1. Sc3LaN (#221): revTPSS D(E) averaged from about 0.2 eV below to about 0.2 eV above EF 1.172 states/eV per atom
2. ZnPtF6 (R-3), +1% uniaxial strain along [11-20]: WC (remark: doubtful) hole effective mass mh* harmonically averaged over directions 3.256 m_e
3. Ti2RhCu (P4/mmm): MACE-MPA-0 (machine-learned potential) minimum optical phonon frequency ω_min at the Γ point (imaginary modes negative) 96.86 1/cm
4. Ga4Al3P7 (#160), R3m site ordering, fraction of unlike pairs = 14%: PET-OMAD-S (machine-learned potential) total energy minus that of the R3m configuration in which 29% of pairs are unlike -0.744 meV atom⁻¹